First-principles data

Formula, Space group, Case, Method, Remark, Result
tungsten molybdenum oxide W₄MoO₁₂, I4/mmm, "neutral tungsten vacancy (VW), supercell of 34 atoms", GGA-PBEsol, doubtful, net spin moment of the cell 1.729 μB
cadmium tin oxide Cd₆SnO₈, Fm3̄m, "neutral tin interstitial (Snᵢ), 30-atom supercell, referenced to the pure elements", HSE, doubtful: it includes the strain energy of another functional's geometry, defect formation energy 2.58 eV
V-W-Mo compound V₂WMo₂, R3̄m, "(0001) surface plane, 8.9 Å thick layer", HSE, -, density of states within about 0.2 eV of the Fermi level 0.735 states/eV per atom
Mg-Pt-Au compound Mg₃PtAu₂, P4/mmm, "(101) surface plane, 6.0 Å thick layer", r²SCAN, -, work function 3.84 eV
TiWB2, Pmc21, "(010) surface, 4.5 Å film", MS-PBEl, -, density of states within about 0.2 eV of the Fermi level 0.463 states/eV per atom
Ti-Ru-Pt compound Ti₂RuPt₅, Pbam, -, HSE, -, density of states within about 0.4 eV of the Fermi level 0.408 states/eV per atom
TaNbO5, Cc, "neutral Nb vacancy, 28-atom cell", HISS, -, theoretical widest gap near the Fermi level 4.304 eV; theoretical gap between filled and empty levels 4.304 eV; net spin moment of the cell 3 μB; largest spin moment on one atom 0.842 μB
K₂H₂AlOF₅, Cmcm, -, DD-PBE0, -, theoretical widest gap near the Fermi level 11.91 eV; theoretical gap between filled and empty levels 11.91 eV